Computed values

α-cristobalite SiO2(101) with 4.9 single silanols per nm², band of the torsion of NH2 bonded to Hf (mixed with the bend of OH bonded to Hf and Si; one mode per cell) at the reacting site after the step O-HfBr3* + NH3 → O-HfBr2(NH2)* + HBr (earlier: HfBr4 binds at O-H and loses Br as HBr), 1.6 nm² cell by PBEsol (remark: not checked against measurements; another conformer than in r2SCAN+rVV10; the product may have lower forms; less sure, as it couples to atoms that were held; rough, from few k-points) => infrared intensity (per cell, summed over both in-plane directions) 13 km/mol
bare Si(001)-2×1, band of the wag of SiH2 bonded to Cl and Ge (one mode per cell) at the reacting site after the step SiH3Cl(g) → SiH2Cl* + H* (at the two atoms of one dimer (bare Si and bare Ge)), slab model with a cell area of 2.4 nm² by rev-vdW-DF2 (remark: not checked against measurements; the product may have lower forms) => infrared intensity (per cell, field normal to the surface) 52 km/mol
amorphous InGaZnO$_{4}$ surface model (OH coverage = 6.9 nm⁻²), band of the symmetric Si-Cl stretch of Cl bonded to Si (mixed with the skeletal bend at Si bonded to two Cl, O and Si; the 3rd highest in wavenumber of 3 such; one mode per cell) at the reacting site before the step O-H* + O-Si(SiCl3)Cl2* → (O)2Si(SiCl3)Cl* + HCl (earlier: Si2Cl6 binds at O-H and loses Cl as HCl; SiCl3 = trichlorosilyl), slab model with a cell area of 1.2 nm² by PBEsol (remark: not checked against measurements; one small patch, and a learned potential made the glass) => infrared intensity (per cell, field normal to the surface) 17 km/mol